palladium silicide (Pd₄Si) (#129) by PBEsol → mean atomic volume 15 Å3/atom
Pb2SiC (R3m), at 1 GPa by HISS → mean atomic volume 21 Å3/atom
gold aluminum tin selenide (AuAlSnSe₄) (#82) by MACE-MPA-0 (machine-learned potential) → mean atomic volume 27 Å3/atom
InSe (indium monoselenide) (#139), -3% isotropic strain within the (110) plane by PET-MAD-S 1.6 (machine-learned potential) → mean atomic volume 24 Å3/atom